We ran r²SCAN with half a core hole on an O atom (neighbours Ga at 1.84 Å (which has 5 O), Ga at 1.85 Å (4 O), In at 2.15 Å (6 O)) in amorphous indium gallium oxide with an atomic In:Ga ratio of 1:2 (quenched structure 7, no defects, broadening of 1 eV, energy axis shifted so the ZnO peak matches experiment) (remark: not checked against measurements; a learned potential made the glass) and found that its maximum cross-section σ<sub>max</sub> of the 1st of 3 O K-edge absorption peaks is 1.11 Mb, its absolute height of the 2nd of 3 peaks in the oxygen K-edge absorption spectrum is 0.99 Mb and its O K-edge absorption cross section at the 3rd of 3 peaks is 0.78 Mb. We ran harmonic transition-state theory on RPBE//rev-vdW-DF2 on the reaction Hf(CH3O)(MeCp)2(NH3)* → Hf(CH3O)(MeCp)2(NH2)* + H* on Hf/N-terminated HfN(100) and found that its log10 of the forward rate coefficient in s⁻¹ at 200 °C is 8.3, its log10 of the forward rate coefficient in s⁻¹ at 300 °C is 9.0, its log10 of the forward rate coefficient in s⁻¹ at 400 °C is 9.5 and its log10 of the site-normalized backward rate constant in s⁻¹ at unit coverages, 300 °C is -7.5. When the reaction Mg-O + NH3 → Mg-NH2 + H-O of one molecule with one Mg-O bond in non-crystalline MgSiO<sub>3</sub> (for one 1.91 Å bond chosen for a low-energy transition state, attacked Mg bonded to 5 O, leaving O bonded to 1 Si and 2 Mg at 88° and 170° to that bond) is calculated with r²SCAN on r²SCAN+rVV10 geometries (remark: barely checked against measurements; a learned potential made the glass; other bonds change too; probably about 0.2 eV too low, to judge by coupled cluster on molecules; the search is unsure in glasses with a metal; includes the molecule's move from another atom, where it may react more easily; the attacked bond doesn't fully break), the E<sub>act</sub> with respect to the molecule's most favorable state next to the bond is 1.21 eV. We ran r²SCAN ΔSCF on the Y<sub>Hf</sub>–V<sub>O</sub> pair in monoclinic hafnium(IV) oxide (P2<sub>1</sub>/c) (charge -1, on the O site with 3 Hf at 2.04 to 2.14 Å, atom: Hf with 6 O at 2.05 to 2.36 Å, 2.0 Å from the defect) (remark: such values missed their lab check, which had only other elements; the frozen core may make Hf's shifts 10 to 20% too large) and found that its Hf 4f XPS chemical shift relative to the defect-free host is -0.78 eV, its Hf 4f initial-state CLS vs. defect-free bulk is -0.34 eV and its final-state contribution to the Hf 4f core-level shift relative to the perfect crystal is -0.44 eV. When an O atom (neighbours Zn at 1.97 Å (which has 4 O), Zn at 1.97 Å (4 O), Zn at 1.98 Å (4 O), Zn at 2.25 Å (4 O); 2.31 Å from the defect) at an O vacancy (charge 0; the missing O was bonded to 4 Zn; nearest metals Zn at 1.7 Å, Zn at 1.8 Å, Zn at 2.0 Å, Zn at 3.1 Å and Zn at 3.3 Å) in amorphous gallium zinc oxide with an atomic Ga:Zn ratio of 1:2 is calculated with HSE06 on r²SCAN geometries (remark: such values missed their lab check; a learned potential made the glass), the ¹⁷O quadrupolar coupling constant C_Q is 2.85 MHz and the asymmetry η<sub>Q</sub> of the quadrupole coupling tensor is 0.41. We ran ωB97M-V/C-PCM//B3LYP-D4 on the Si–Si bond-breaking reaction of NH<sub>4</sub>⁺/F⁻ with Si(SiH<sub>3</sub>)<sub>3</sub>-SiH<sub>3</sub>, a cluster model for silicon, in water (extra explicit H2O: 3, etchant: 1 mol/L, preassociated, pathway: direct, no adduct) (remark: this method missed its lab check; the change with temperature is unreliable) and found that its log10(k<sub>Eyring</sub>/s⁻¹) per bond at 80 °C with 1 mol/L pre-associated etchant is -8.4. When the surface reaction Al(CH<sub>3</sub>)<sub>2</sub>* + CuCl* → Al(CH<sub>3</sub>)<sub>2</sub>Cl* + Cu* on an Al/Cu-terminated η2-CuAl(001) slab in the b < c < a axis setting is calculated with optB88-vdW//rev-vdW-DF2 (remark: this method puts whole depositions too far uphill), the Δ<sub>r</sub>E for separately adsorbed species is -0.01 eV. We ran DFT (r2SCAN) on solute Mg at the Σ11 (113) [1-10] symmetric tilt boundary of a bcc Mo bicrystal (1.01 solute atoms/nm²) (remark: this method missed its lab check) and found that its energy change on moving the solute from its most stable bulk Mo site to the most stable segregation site (negative if bound) is -1.16 eV.